Calculated properties

- α-cristobalite SiO2(101) with 4.9 single silanols per nm², band of the C-N stretch of N bonded to C and Mo (mixed with the Mo-N stretch of N bonded to C and Mo; the higher in wavenumber of 2 such; one mode per cell) at the reacting site after the step O-H* + Mo(NtBu)2(NMe2)2 → O-Mo(NtBu)2(NMe2)* + HNMe2, 1.6 nm² cell: r2SCAN+rVV10 (remark: such values missed their lab check in r2SCAN+rVV10; the product may have lower forms) wave number (harmonic) 1261 cm-1, harmonic frequency with H replaced by D 1262 cm-1